Task: estimate the r2SCAN result for NaAlSe2 (#140).
Answer: ionisation energy of a hydrogen-like donor 23.45 meV, hydrogenic donor radius 24.6 Å and static dielectric constant for point-charge screening 12.5

Q: What does r2SCAN give for a neutral missing sulfur atom (v_S) in NaLiSc2Hf4S12 (#8)?
A: The net magnetic moment of the vacancy supercell relative to the pristine supercell is 0.00 μ_B.

Task: estimate the r2SCAN result for a SmBe2Si2(116) slab (#139).
Answer: surface energy γ 0.96 J/m^2

Q: What does r2SCAN give for a DyRh2B2(001) slab (#139)?
A: The surface energy γ is 1.75 J/m^2.

Task: estimate the r²SCAN+rVV10 result for a neutral missing antimony atom (v_Sb) in Na2ScSbTe4 (#10) (Sb-rich conditions).
Answer: energy of formation 2.18 eV

Q: What does r²SCAN+D4 give for HfMo6S14I4Br2Cl6 (#5)?
A: The calculated density is 3.91 g/cc and the formation energy with respect to competing phases is 25 meV per atom.

Task: estimate the HSE06 result for LiCuF6 (#148).
Answer: calculated bandgap energy 2.61 eV

Q: What does r2SCAN give for ordered Ba0.5Ca0.5O2 (#14)?
A: The calculated density is 4.57 g/cc, the formation energy with respect to competing phases is 28 meV per atom and the crystal binding energy relative to isolated atoms is 4.66 eV/atom.

Task: estimate the r2SCAN result for Ta5Nb2Ge4C4 (P2/m).
Answer: net magnetization 0.00 μ_B/atom

Q: What does r2SCAN give for Fe10Pt17Al3 (#5)?
A: The maximum local magnetic moment is 3.31 μ_B, the magnetization is 0.97 T, the magnitude of the spin polarisation of the Fermi-level density of states is 31 % and the energy advantage of parallel spin alignment over the best alternative arrangement is 25.4 meV per magnetic atom.

Q: What does r2SCAN give for ScTi5C4N2 (#164)?
A: The calculated density is 4.87 g/cc and the N(EF) is 0.155 per eV per atom.

Q: What does r²SCAN+rVV10 give for PbS (#15)?
A: The surface energy weighted by Wulff facet area fractions is 0.33 J/m^2, the fractional area of the dominant set of symmetry-equivalent faces on the Wulff polyhedron is 45 %, the equilibrium crystal shape (ECS) flatness is 1.82, the degree of elongation of the equilibrium particle shape is 1.02, the sphericity of the equilibrium crystal shape is 0.85 and the formation energy ΔEf for a 5 nm crystallite is -0.555 eV/atom.